Simulation summary

HSE06 run on RbKS in Pnma, (110) surface, 10.6 Å thick layer finished: avg. NN distance r_NN = 3.121 Å, slab thickness between the outermost nuclei = 10.34 Å, smallest interatomic separation = 2.934 Å
PBEsol run on MoCr₈, (101)-oriented film, approx. thickness: 8 Å, orientation: {310} (parent cubic basis), substitution: V for outermost Cr finished: avg. NN distance r_NN = 2.345 Å, z_max − z_min of the atomic positions = 7.065 Å, substituent–host nearest-neighbor distance in the film = 2.241 Å
r²SCAN run on MoCoNi2Si5 in Imm2, (100) surface, 5.7 Å film finished: avg. NN distance r_NN = 2.305 Å, slab thickness between the outermost nuclei = 3.953 Å, smallest interatomic separation = 2.252 Å
HSE06 run on Zn3S2Te in P3m1, (11-20) surface, 7.9 Å film finished: avg. NN distance r_NN = 2.346 Å, slab thickness between the outermost nuclei = 7.068 Å, smallest interatomic separation = 2.269 Å
PBEsol run on ScFe4P2 in P42/mnm, (001) surface, 7.0 Å film finished: avg. NN distance r_NN = 2.292 Å, slab thickness between the outermost nuclei = 5.494 Å, smallest interatomic separation = 2.214 Å
HSE06 run on Cd₄HgTe₅ in I-4m2, (100) surface, 4.6 Å thick layer finished: avg. NN distance r_NN = 2.758 Å, slab thickness between the outermost nuclei = 2.878 Å, smallest interatomic separation = 2.754 Å
r²SCAN run on RhAl₂ in P-62m, (10-10) surface, 12.3 Å thick layer finished: avg. NN distance r_NN = 2.524 Å, slab thickness between the outermost nuclei = 10.78 Å, smallest interatomic separation = 2.448 Å
PBEsol run on Fe₂Pt₂Ni₃ in I4/mmm, (001) surface, 12.4 Å thick layer finished: avg. NN distance r_NN = 2.532 Å, slab thickness between the outermost nuclei = 10.52 Å, smallest interatomic separation = 2.426 Å
r²SCAN run on Y2Rh2In in Immm, (010) surface, 11.6 Å film finished: avg. NN distance r_NN = 2.703 Å, slab thickness between the outermost nuclei = 10.75 Å, smallest interatomic separation = 2.472 Å
PBEsol run on Zr3Fe2Au, (101) film, about 9 Å thick (on the ordered crystal's own axes), with Ru for the outermost Fe finished: avg. NN distance r_NN = 2.648 Å, z_max − z_min of the atomic positions = 7.509 Å, substituent–host nearest-neighbor distance in the film = 2.518 Å
r²SCAN run on TaCu2 in P6/mmm, (11-20) surface, 10.5 Å film finished: avg. NN distance r_NN = 2.500 Å, slab thickness between the outermost nuclei = 8.573 Å, smallest interatomic separation = 2.400 Å
r2SCAN+D3(BJ) run on HfTaS₂Se₂ in Cm, two-dimensional (2D) nanosheet, 2L finished: avg. NN distance r_NN = 2.531 Å, z_max − z_min of the atomic positions = 9.387 Å, average interlayer spacing = 6.097 Å
PBEsol run on MgSc₂Ir, (110)-oriented film, about 9 Å thick, orientation given in the ordered crystal's axes, with cobalt in place of the outermost iridium finished: avg. NN distance r_NN = 2.693 Å, z_max − z_min of the atomic positions = 6.830 Å, substituent–host nearest-neighbor distance in the film = 2.461 Å
r²SCAN run on Sr2Ca2SbBiO in I4mm, (100) surface, 4.8 Å film finished: avg. NN distance r_NN = 2.704 Å, slab thickness between the outermost nuclei = 2.946 Å, smallest interatomic separation = 2.345 Å
HSE06 run on InGaAl₃P₅ in Imm2, (100) surface, 3.9 Å thick layer finished: avg. NN distance r_NN = 2.307 Å, slab thickness between the outermost nuclei = 2.613 Å, smallest interatomic separation = 2.278 Å
r²SCAN run on ZrNb₂WN₄ in P3m1, (11-20) surface, 7.4 Å thick layer finished: avg. NN distance r_NN = 2.091 Å, slab thickness between the outermost nuclei = 6.148 Å, smallest interatomic separation = 1.987 Å